First-principles data

formula  space group  system  theory  electron effective mass [electron masses]
CaMg2P2  P-3m1  -  GGA-PBEsol  0.39
Zn2Sn2GeO8  C2  -  GGA-PBEsol  0.23
LiCaP  P6_3/mmc  -  GGA-PBEsol  0.49
LiBeP  P4/nmm  -0.75% uniaxial strain along [001]  DFT-LDA  0.34
KGaGeSeS3  P1  -  r²SCAN  0.60
NaGaGeO4  I-4  -  SCAN+rVV10  0.40
NaScS2  R3m  -  GGA-PBEsol  0.82
SrAl4S7  C2/c  -  GGA-PBEsol  0.31